Computed values

* copper aluminum germanide CuAlGe (space group F-43m, cubic), (110) surface, 10.1 Å thin film: LDA density of electronic states g(E) within roughly 0.2 eV on either side of the Fermi level 0.373 states/eV per atom
* intermetallic BaPb$_3$(0001) slab (space group R-3m, rhombohedral), 14.3 Å thin film: r²SCAN (remark: doubtful) density of electronic states g(E) within roughly 0.2 eV on either side of the Fermi level 0.480 states/eV per atom
* lanthanum cobalt silicide LaCoSi$_3$ (space group I4mm, tetragonal), (100) surface, 6.2 Å thin film: WC density of electronic states g(E) within roughly 0.2 eV on either side of the Fermi level 0.513 states/eV per atom
* ScCl (scandium monochloride) (space group R-3m, rhombohedral): HSE06+D3(BJ) density of electronic states g(E) within roughly 0.2 eV on either side of the Fermi level 1.047 states/eV per atom, mean Fermi velocity ⟨v$_F$⟩ 1.773 10⁵ m/s
* intermetallic La$_5$FeAg$_2$(100) slab (space group Pbam, orthorhombic), 9.1 Å thin film: HSE06 density of electronic states g(E) within roughly 0.2 eV on either side of the Fermi level 0.748 states/eV per atom
* PtTa2S6 (space group C2/m), sheet, 2 layers: r²SCAN density of electronic states g(E) within roughly 0.2 eV on either side of the Fermi level 0.110 states/eV per atom
* Zn2InSb2 (space group P-3m1): HSEsol density of electronic states g(E) within roughly 0.2 eV on either side of the Fermi level 0.295 states/eV per atom
* YRh$_2$B$_2$C(100) slab (space group I4/mmm, tetragonal), 9.4 Å thin film: HSEsol density of electronic states g(E) within roughly 0.2 eV on either side of the Fermi level 0.201 states/eV per atom
* tungsten indium oxide WInO$_4$ (space group Cmmm, orthorhombic), (010) surface, 7.0 Å thin film: PBEsol density of electronic states g(E) within roughly 0.2 eV on either side of the Fermi level 0.622 states/eV per atom
* intermetallic AuIn$_6$Bi$_2$ (space group P2/m, monoclinic): MS1 density of electronic states g(E) within roughly 0.2 eV on either side of the Fermi level 0.423 states/eV per atom
* NiAu4Ag (space group P4/mmm), (101) surface, 11.1 Å film: r2SCAN+rVV10 density of electronic states g(E) within roughly 0.2 eV on either side of the Fermi level 0.628 states/eV per atom
* intermetallic Sr$_4$Ca$_3$ (space group I4/mmm, tetragonal): HLE17 density of electronic states g(E) within roughly 0.2 eV on either side of the Fermi level 1.578 states/eV per atom